First-principles data

We ran harmonic transition-state theory on rev-vdW-DF2 on the HF(a) → F(a) + H(a) dissociation step on the Si-terminated NbSi2(10-12) facet (remark: this method missed its lab check on barriers) and found that its log10 k_f(200 °C) in s⁻¹ is 11.2, its log10 k_f(300 °C) in s⁻¹ is 11.2, its log10 k_f(400 °C) in s⁻¹ is 11.2, its log10(k_rev/s⁻¹) at 300 °C, per site at unit coverages is -0.6 and its log₁₀ of the surface reaction probability per collision from the gas phase at 300 °C is -1.0.

We ran HSE06 hybrid DFT on a substitutional nitrogen atom in germanium (at the measured lattice, charge 0, spin 1/2, about C3v symmetry, nucleus: Ge with 4 Ge at 2.45 to 2.48 Å, 4.21 Å from the atom with the most spin, mean of 6 alike) (remark: probably depends on the cell's size; sensitive to the k-mesh; rough, as it's sensitive to the k-mesh; the isotropic part lacks core polarization) and found that its isotropic hyperfine coupling A_iso of the ⁷³Ge nucleus is -14.2 MHz and its uniaxial part (A∥ − A_iso)/2 of the Ge-73 hyperfine tensor is -0.61 MHz.

When a surface Ru atom (bonded to H and 9 Ru; level with the adsorbate-free surface's top heavy atom) beside intact adsorbed SiH3(NiPr2) on bare Ru(0001) (coverage 0.99 per nm²) is calculated with RPBE ΔSCF on r²SCAN+rVV10 geometries (remark: its lab check passed, but had no case like this; at best metastable, as a reacted form is lower), the Ru 3d5/2 core-level binding energy relative to E_F (calibrated against one experimental peak) is 279.67 eV and the Ru 3d5/2 chemical shift referenced to the substrate's own Ru 3d5/2 line is -0.33 eV.

When the reaction SiH2I2(g) → SiH2I* + I* (dissociative adsorption; the two halves go to neighbouring atoms of two dimers in one row) at whichever two nearby dimer atoms give the lowest path (bare Si and bare Si) on adsorbate-free Si(001)-(2×1) (2.36 nm² cell) is calculated with transition-state theory on rev-vdW-DF2//r²SCAN+rVV10 (remark: r2SCAN+rVV10 missed its lab check on barriers; a lower path may exist; a state with two lone dangling bonds may have a lower, spin-polarized form), the base-10 logarithm of the per-site rate (s⁻¹, per free site) of barrier crossing from the gas at 1 Torr and 400 °C is 4.4, the base-10 logarithm of the per-site rate (s⁻¹, per free site) of barrier crossing from the gas at 1 Torr and 600 °C is 3.5, the base-10 logarithm of the per-site rate (s⁻¹, per free site) of barrier crossing from the gas at 1 Torr and 800 °C is 3.0, the base-10 logarithm of the per-site rate (s⁻¹, per free site) of barrier crossing from the gas at 1 Torr and 1000 °C is 2.7, the log10(k/s⁻¹) from the adsorbed state at 400 °C is 11.3 and the log10(k/s⁻¹) from the adsorbed state at 600 °C is 11.5.